Within r2SCAN+D4, MgZn7S6O2 (P3m1, No. 156) (remark: doubtful: it includes the strain energy of another functional's geometry) is found to have an energy relative to the composition-weighted average of MgZn7O8 and MgZn7S8 in their P3m1 forms of 55.09 meV per atom.